| formula | system | functional | remark | incident He ion energy E_i at which T_max reaches the recoil threshold [eV] | incident Ne ion energy E_i at which T_max reaches the recoil threshold [eV] | incident Ar ion energy E_i at which T_max reaches the recoil threshold [eV] | incident Kr ion energy E_i at which T_max reaches the recoil threshold [eV] | incident Xe ion energy E_i at which T_max reaches the recoil threshold [eV] | incident e⁻ energy at the onset of ejection by direct momentum transfer [keV] |
|---|---|---|---|---|---|---|---|---|---|
| fluorinated m-HfO2(-111) slab with F coverage of 18.3 nm⁻² | recoil ejection of F from the surface, F on top of the slab with 1 F-Hf bond to the surface, kicked 25° off the outward normal along a random unobstructed azimuth, 1.31 nm² lateral cell, 0 K | r2SCAN molecular dynamics | not checked against measurements; from the kinematics of one elastic head-on hit from behind, so not a sputtering threshold | 13.8 | 7.95 | 9.09 | 13.2 | 18.0 | 64.7 |